Task: estimate the PBEsol result for Cs4SnGeCl12 in R-3m.
Answer: K0 11 GPa

Q: What does SevenNet-l3i5+D3(BJ) (machine-learned potential) give for AgCuCr2O4 in C2/m?
A: The K0 is 139 GPa.

Task: estimate the PET-OMat-S (machine-learned potential) result for Zr2VCN2 in P-3m1.
Answer: K0 225 GPa

Q: What does MACE-MPA-0+D3(BJ) (machine-learned potential) give for ordered Ga0.5Al0.5P in P3m1 (lattice fixed to that of GaAlAs2)?
A: The K0 is 57 GPa.

Task: estimate the PET-OMat-S (machine-learned potential) result for In8P5As2Sb in R3m.
Answer: K0 51 GPa

Q: What does PBE give for Cs2AgAlBr6 in Fm-3m?
A: The K0 is 22 GPa.

Task: estimate the GFN1-xTB (tight binding) result for Pb6ZnSe7 in R-3m.
Answer: K0 71 GPa

Q: What does r2SCAN give for TiTaC2 in P4/mmm?
A: The K0 is 304 GPa.